Simulation summary

At the DFT (r2SCAN) level, the point defect Pb_Sb (site 4 of 5) in monoclinic BeSb2 (beryllium antimonide) in #15 (2.08% Pb) shows a lattice parameter along the a axis of 11.91 Å, a cell length b of 11.93 Å, a lattice constant c of 9.331 Å, an average bond length at the dopant site (2 nearest neighbors) of 2.455 Å and a change in cell volume per atom of 0.099 %.